When MnPt3O6 in Cmmm is calculated with PBEsol+SOC (remark: not the ground state), the DOS near E_F (about ±0.4 eV) is 0.230 states/eV per atom, the largest single-site spin moment (m_max) is 4.382 μ_B and the largest orbital moment magnitude on any atom is 0.018 μ_B.